Calculated properties

1. monoclinic HfO2, C–Ca defect pair (C_O–Ca_Hf), charge -1, at a 3-fold site of O, C1 symmetry, local vibrational mode: the only one: RPBE at r2SCAN's lattice (remark: its lab check passed, but had no case like this) harmonic wavenumber 878 cm-1
2. C (Fd-3m), N on C's site next to S on C's site, charge +1, C3v symmetry, atom: the defect's N, with 3 C as neighbours: RPBE at r2SCAN's lattice single-atom (Einstein) wavenumber (stiffest axis, with all other atoms held) 1016 cm-1
3. ionizing electron–Ge(SH)2 collision producing Ge(SH) + SH⁺ + 2e in the gas phase: r2SCAN-D4//ωB97X-D3(BJ) (remark: not checked against measurements) thermochemical threshold energy at 0 K 13.63 eV
4. amorphous InGaZnO4 of low density (5.53 g/cm³), Zn atom (bonded to 4 O; 3.34 Å from the defect) at an O vacancy holding one H (charge -1; as H on metal; the missing O was bonded to 3 In and 1 Ga; nearest metals Ga at 2.0 Å, In at 2.2 Å, In at 2.3 Å, In at 2.7 Å and In at 3.0 Å): LAK on r2SCAN geometries (remark: such values missed their lab check; a learned potential made the glass; metals trap two of the electrons, and in HSE06 such forms are almost never as stable as charge +1) quadrupole coupling C_Q of ⁶⁷Zn 16.9 MHz
5. α-quartz GeO2 (No. 152), diffusion of interstitial B, path: the lowest for long-range travel, charge +1: HSE06 (remark: not checked against measurements) lowest principal value of the saddle's elastic dipole less the ground state's orientation average (positive if it expands the crystal) -6.0 eV, middle principal value of the saddle's elastic dipole less the ground state's orientation average (positive if it expands the crystal) 0.0 eV, highest principal value of the saddle's elastic dipole less the ground state's orientation average (positive if it expands the crystal) 6.2 eV
6. orthorhombic TiSi2 (No. 63), F bound to the Ti vacancy, F next to 1 Si, host Si displaced off the lattice sites, including the vacancy's formation, F taken from HF with release of H2, removed Ti referred to the pure element: RPBE on rescaled r2SCAN geometries (remark: not checked against measurements) solution energy (without zero-point energy) 4.26 eV, solution energy (with zero-point energy from r2SCAN) 4.21 eV
7. a-Al2O3 (7.2 OH/nm²), inhibitor layer of chlorotrimethylsilane (bound by SiMe3Cl + H* → SiC3H9* + HCl), 1.11 nm² cell: r2SCAN+rVV10 (remark: this method missed its lab check on layers' densities and losses; one patch of a glass that a learned potential made; the slab has a lower form) saturation coverage (until sites run out or further molecules gain over 0.5 eV less than the first) 2.7 molecules per nm²
8. bare (110)-oriented tungsten surface, ordered monolayer of the phosphonic acid C12H27O3P (R-PO(OH)2 → RPO3H* + ½ H2, R = dodecyl), 4.04 molecules per nm², 2 per cell: rev-vdW-DF2 number of gauche bonds in the tails 0 per cell, mean number of bonds to the surface 3 per molecule, mean bond length from the molecule's O to the surface's W 2.30 Å
9. wurtzite AlN (P63mc), Au on Al's site: r²SCAN distance from the Au atom to its nearest neighbour, N (charge +2) 2.06 Å, displacement of the Au atom from the lattice site (charge +2) 0.07 Å, distance from the Au atom to its nearest neighbour, N (charge +1) 2.12 Å, displacement of the Au atom from the lattice site (charge +1) 0.01 Å, distance from the Au atom to its nearest neighbour, N (charge 0) 2.12 Å, displacement of the Au atom from the lattice site (charge 0) 0.12 Å
10. hexagonal SiC (No. 186), one As atom in place of C at a (4,4) stacking fault (quadruple Shockley type) on the (0001) plane, 4H polytype, Zhdanov numbers counted towards the Si face, charge +1, relative to its cubic site in the bulk on the polar fault's lower-energy side: PBEsol on rescaled r2SCAN geometries (VASP) (remark: not checked against measurements; uncertain by about 0.01 eV from the potential step across the fault) site energy (0.9 Å from the fault's middle towards the cation face, in hexagonal stacking) 0.135 eV, site energy (1.6 Å from the fault's middle towards the anion face, in cubic stacking) 0.172 eV, site energy (4.1 Å from the fault's middle towards the anion face, in cubic stacking) 0.113 eV
11. alpha-Si3N4 (P31c), Sr on Si's site, on the 6c site with 4 N neighbours at a mean 1.74 Å, in the growth that favours it most, with chemical potentials relative to the elements of -2.25 eV for Sr and -1.6 eV for Si: r2SCAN with HSE06 band edges (remark: not converged with the cell's size; not checked against measurements) formation energy with Fermi level at valence band top (charge 0) 5.57 eV, formation energy with Fermi level at valence band top (charge -2) 10.96 eV
12. alpha-cristobalite SiO2 (101) surface, single silanol coverage 4.9 /nm², reaction O-Zr(C5H5)(NMe2)2* + H → O-Zr(C5H5)(NMe2)* + HNMe2 (ligand's removal by a hydrogen atom; following O-H* + ZrCp(NMe2)3 → O-Zr(C5H5)(NMe2)2* + HNMe2; the grafted Zr is bonded to one O of the surface), 1.63 nm² cell: HSE06-D3(BJ)//r2SCAN+rVV10 (remark: not checked against measurements) reaction energy (from the separated reactants to the separated products, at the best site found) -0.67 eV
13. gas-phase reaction WOI3 → WOI2 + I: RPBE//PBE0-D3(BJ) (remark: not checked against measurements) reaction enthalpy at 298 K 222.0 kJ/mol
14. an isolated pair of neutral Y and In atoms, lowest electronic state found, relative to the separate atoms: scalar-relativistic LDA (remark: not checked against measurements) interaction energy (0.3 Å apart) 11196.8 eV, interaction energy (0.35 Å apart) 7680.4 eV, interaction energy (0.4 Å apart) 5333.9 eV, interaction energy (0.45 Å apart) 3773.8 eV, interaction energy (0.5 Å apart) 2762.4 eV, interaction energy (0.6 Å apart) 1589.6 eV
15. Mo(NH2)F(a) + H(a) → Mo(NH2)(a) + HF(a) step on a β-Mo2N(001) slab with both Mo and N in the terminating layer: harmonic transition-state theory on optB88-vdW//rev-vdW-DF2 (remark: the same calculation in rev-vdW-DF2 missed its lab check on barriers; the saddle is only one stage's, and another may be higher; DFT didn't follow the whole path) log10 of the forward rate constant in s⁻¹ (200 °C, per site at unit coverages) -11.9, log10 of the forward rate constant in s⁻¹ (300 °C, per site at unit coverages) -7.3, log10 of the forward rate constant in s⁻¹ (400 °C, per site at unit coverages) -4.1, log10 of the backward rate constant in s⁻¹ (300 °C, per site at unit coverages) 12.3
16. amorphous-phase Cu65P35, melt-quenched, atoms at rest: r2SCAN + Kubo-Greenwood on PBEsol geometries (remark: this method missed its lab check on glasses; a learned potential made the glass) residual resistivity 242 μΩ cm
17. Si, Zn–Fe defect pair (Zn_Si–Fe_i), charge 0, spin 2, about Cs symmetry, nucleus: Zn with 4 Si at 2.29 to 2.48 Å and 1 Fe at 2.41 Å, part of the defect, 2.41 Å from the atom with the most spin: r2SCAN on HSE06 geometries (remark: the isotropic part lacks core polarization) isotropic ⁶⁷Zn hyperfine coupling a -2.09 MHz, axial ⁶⁷Zn hyperfine coupling b (A∥ = a + 2b) -1.06 MHz
18. reaction of gaseous Nb(CH3O)5 with 2/3 Si3H8(g) to give solid NbSi2, 5 CO(g) and 61/6 H2(g): RPBE//rev-vdW-DF2 (remark: this method missed its lab check, putting depositions too far uphill) electronic reaction energy 8.09 eV, reaction free energy with each gas at 1 bar (200 °C) -1.88 eV, reaction free energy with each gas at 1 bar (300 °C) -3.55 eV, reaction free energy with each gas at 1 bar (400 °C) -5.23 eV
19. amorphous indium gallium zinc oxide with an atomic ratio of In:Ga:Zn = 3:1:2, O atom (bonded to 1 In and 2 Ga; 2.23 Å from the defect) at an O vacancy holding two H (charge +2; as one H on metal and a hydroxyl; the missing O was bonded to 4 In; nearest metals In at 2.0 Å, In at 2.2 Å, In at 2.3 Å, In at 2.5 Å and Ga at 3.5 Å): HSE06 on r2SCAN geometries (remark: such values missed their lab check; a learned potential made the glass; includes a lasting rearrangement of the glass) quadrupole coupling C_Q of ¹⁷O 3.97 MHz
20. a single Cu adatom at a close-packed step of Mo(110): transition-state theory on RPBE with r2SCAN+rVV10's prefactor (remark: the same calculation in r2SCAN+rVV10 missed its lab check on barriers) rate per path of hopping along the step's foot (25 °C) 2.7e+07 s⁻¹, rate per path of hopping along the step's foot (100 °C) 2.8e+08 s⁻¹, rate per path of hopping along the step's foot (250 °C) 3.8e+09 s⁻¹, rate per path of hopping along the step's foot (400 °C) 1.7e+10 s⁻¹
21. amorphous indium gallium zinc oxide with an atomic ratio of In:Ga:Zn = 10:1:1, O atom (bonded to 3 In and 1 Ga; 3.49 Å from the defect) at interstitial H (charge +1; as a hydroxyl; nearest metals Zn at 2.2 Å, In at 2.6 Å, In at 2.7 Å, In at 2.8 Å and In at 2.9 Å): r²SCAN (remark: not checked against measurements; a learned potential made the glass; without the cell's charged background, about 0.2 eV higher per unit of positive charge; with the core hole its sign may differ) initial-state O 1s binding-energy shift (relative to its element's mean in the defect-free film) 0.80 eV, initial-state O 1s binding-energy shift (relative to the same atom without the defect) 0.12 eV
22. cubic Al (No. 225), under a constant hydrostatic tension of 2 GPa, in tension along [100], other stresses relaxed, stress and strain counted from the hydrostatic state: GGA-PBEsol (remark: past the first instability in r2SCAN) true tensile stress (at 35% tensile strain) 11.4 GPa, true tensile stress (at 37.5% tensile strain) 11.4 GPa, true tensile stress (at 40% tensile strain) 11.3 GPa, true tensile stress (at 42.5% tensile strain) 11.1 GPa
23. ZnSe, B on the Se site: r²SCAN (remark: this charge state isn't settled) Bader charge of the B atom (defect charge -1) -0.64 e
24. I/RuAl(110) with 4.0 I atoms nm⁻² adsorbed on the originally clean surface, 1.00 nm² cell: r2SCAN+rVV10 (remark: r2SCAN+rVV10's magnetism here may be an artefact) number of broken back bonds in the cell 0.0
25. product complex of the gas-phase abstraction Cu(acac)2 + OH → Cu(CH3C(O)CHC(CH2)O)(acac) + H2O, triplet; acac: acetylacetonate: ωB97X-D3(BJ) entropy at 298 K and 1 bar relative to the separated reactants -104.2 J/(mol K), total Hirshfeld charge on the first reactant's atoms 0.22 e, net spin population on the first reactant's atoms 2.00
26. YNi2B2C (I4/mmm), r2SCAN structure: HSE06 + Boltzmann transport with a constant mean free path (remark: the same calculation in r2SCAN missed its lab check) apparent carrier density from the size of the mean Hall coefficient at 295 K 2.06 ×10²² cm⁻³, Hall mobility at 295 K per nm of mean free path 2.89 cm²/(V s)
27. gas-phase dissociative electron attachment e⁻ + Ru(allyl)I(CO)2 → Ru(allyl)(CO)2 + I⁻: B2GP-PLYP-D3(BJ)//ωB97X-D3(BJ) (remark: not checked against measurements) thermochemical threshold energy at 0 K -0.62 eV
28. gas-phase dissociation FeCp(SiH3)(CO) → FeCp(SiH3) + CO: PBE0-D3(BJ)//ωB97X-D3(BJ) (remark: not checked against measurements) bond dissociation energy at 0 K 1.05 eV
29. a single Ti adatom on Pt(111): RPBE (remark: the same calculation in r2SCAN+rVV10 missed its lab check on metal adatoms) adsorption energy from the free atom (negative if bound) -6.320 eV
30. gas-phase ion-pair formation e⁻ + PMe2(NHtBu) → PMe(NHtBu)⁺ + CH3⁻ + e⁻: B2GP-PLYP-D3(BJ)//ωB97X-D3(BJ) (remark: not checked against measurements) thermochemical threshold energy at 0 K 9.01 eV
31. gas-phase abstraction pathway from Al(CH3)3 + OH to Al(CH2)(CH3)2 + H2O: CCSD(T)//ωB97X-D3(BJ) (remark: the same calculation in ωB97M-V missed its lab check on activation energies; the saddle lies below the separated products) activation enthalpy at 298 K (from separated reactants, doublet path) -106.4 kJ/mol
32. hydrogen-passivated Si0.5Ge0.5(100)-(2×1) surface with a single H on every dimer atom, reaction Mo(CO)6 → Mo(CO)5* + CO, 1.22 nm² cell, gas at 10 Pa: transition-state theory on HSE06-D3(BJ)//r2SCAN+rVV10 (remark: r2SCAN+rVV10 missed its lab check on sticking probabilities; one random arrangement of the alloy) Arrhenius activation energy of the reaction from the adsorbed state (250 °C) 1.32 eV, log10 of the rate constant of the reaction from the adsorbed state in s⁻¹ (250 °C) 1.0, log10 of the reverse rate constant in s⁻¹ (250 °C) 4.5, log10 of the reaction probability per collision (250 °C) -11.2